{"compound": "MnSb2F12", "space_group": "P-1", "method": "r²SCAN+U+rVV10", "remark": "without LO-TO splitting", "highest phonon wavenumber at q = 0 (without LO–TO splitting) [cm-1]": 703}
{"compound": "SrIn2N2", "space_group": "P63/mmc", "method": "HSE06 with spin–orbit coupling", "undoped electrical conductivity over relaxation time along the a axis at 600 K [×10¹⁸ per Ω m s]": 6.1e-05, "undoped electrical conductivity over relaxation time along the a axis at 900 K [×10¹⁸ per Ω m s]": 0.0042, "intrinsic electrical conductivity in the c direction divided by the relaxation time at 600 K [×10¹⁸ per Ω m s]": 0.00015, "intrinsic electrical conductivity in the c direction divided by the relaxation time at 900 K [×10¹⁸ per Ω m s]": 0.0091}
{"compound": "MgB (magnesium boride)", "space_group": "R-3m", "method": "r²SCAN+rVV10", "Mg RMS displacement per axis at 298 K [Å]": 0.082, "B RMS displacement per axis at 298 K [Å]": 0.070}
{"compound": "cubic antiperovskite Sr3SnO", "system": "temperature: 600 K", "method": "r²SCAN+rVV10", "median mean free path of heat carriers [nm]": 5.0, "κ-weighted median phonon speed [km s⁻¹]": 2.2, "thermal-conductivity-weighted median phonon lifetime [ps]": 2.8}
{"compound": "LaMg3Bi3 intermetallic", "space_group": "R-3", "system": "p-type carriers", "method": "r²SCAN with spin–orbit coupling", "remark": "The undoped crystal's own electrons and holes change the coefficient by 10 μV/K or more up to 10¹⁸ per cm³ at 600 K and up to 10¹⁹ at 900 K, and the second set's often at heavier doping and lower temperature too. Those values hang on the gap, and on giving electrons and holes the same relaxation time. r2SCAN usually makes a gap too narrow. HSE06 gives these bands a gap of 0.48 eV", "Seebeck coefficient at 600 K and a carrier concentration of 1e+18 cm⁻³ [μV K⁻¹]": 342, "Seebeck coefficient at 600 K and a carrier concentration of 1e+19 cm⁻³ [μV K⁻¹]": 323, "Seebeck coefficient at 600 K and a carrier concentration of 1e+20 cm⁻³ [μV K⁻¹]": 145, "Seebeck coefficient at 600 K and a carrier concentration of 1e+21 cm⁻³ [μV K⁻¹]": 43}
{"compound": "SrCa4O5 (strontium calcium oxide)", "space_group": "C2/m", "system": "negative charge carriers (e⁻)", "method": "HSE06 with spin–orbit coupling", "maximum S²σ/τ at 300 K [×10¹⁰ W/(m K² s)]": 11, "maximum S²σ/τ at 600 K [×10¹⁰ W/(m K² s)]": 31, "maximum S²σ/τ at 900 K [×10¹⁰ W/(m K² s)]": 56}
{"compound": "La2CoCrO6 (lanthanum cobalt chromium oxide)", "space_group": "R-3", "system": "temperature: 600 K", "method": "r²SCAN+U", "lattice contribution to the thermal conductivity along a within one grain of size 100 nm [W m⁻¹ K⁻¹]": 1.9, "intragranular κ_lat along the b axis (grain size 100 nm) [W m⁻¹ K⁻¹]": 1.9, "single-grain lattice thermal conductivity κl (c axis, 100 nm grain) [W m⁻¹ K⁻¹]": 2.2}
{"compound": "Ge4Te3Se", "space_group": "P2/c", "method": "r²SCAN+rVV10", "remark": "has imaginary modes; without LO-TO splitting", "highest phonon wavenumber at q = 0 (without LO–TO splitting) [cm-1]": 190}
{"compound": "Ba4Bi3SbO12", "space_group": "C2/m", "method": "HSE06 with spin–orbit coupling", "undoped thermopower S at 900 K with relaxation time inversely proportional to the DOS [μV K⁻¹]": -520}
{"compound": "MgZnSe2 (magnesium zinc selenide)", "space_group": "P3m1", "system": "temperature: 300 K", "method": "r²SCAN+rVV10", "cubic anharmonic force as a percentage of the harmonic force at classical thermal displacements": 22, "percentage of the inverse lifetime of heat-carrying phonons due to four-phonon collisions": 20, "percentage of κ_lat carried by phonon coherences": 0.00}
{"compound": "Sc2VTe4", "space_group": "Cm", "system": "at 300 K", "method": "r²SCAN+rVV10", "wavenumber below which vibrational modes carry 50% of the heat current [cm-1]": 44, "wavenumber below which vibrational modes carry 90% of the heat current [cm-1]": 82}
{"compound": "Ag3(CO3)2", "space_group": "P-1", "system": "temperature: 300 K", "method": "r²SCAN+rVV10", "lattice contribution to the thermal conductivity along a within one grain of size 100 nm [W m⁻¹ K⁻¹]": 0.97, "intragranular κ_lat along the b axis (grain size 100 nm) [W m⁻¹ K⁻¹]": 0.89, "single-grain lattice thermal conductivity κl (c axis, 100 nm grain) [W m⁻¹ K⁻¹]": 1.9}